Computed values

crystal  system  theory  enthalpy of mixing from the two-dimensional end members AlTe and AlSe of the same structure type [meV atom⁻¹]
ordered AlTe0.5Se0.5  two-dimensional (2D) nanosheet  r²SCAN  14.62